DFT results

[revTPSS] tetragonal MnMoAs (space group P4/nmm, no. 129) (remark: not the ground state): calculated E_gap = 0.0 eV